At the SevenNet-l3i5 (machine-learned potential) level, Ba2AlO4 (barium aluminum oxide) (I4/mmm, No. 139) shows a mean atomic volume of 15 Å³ per atom.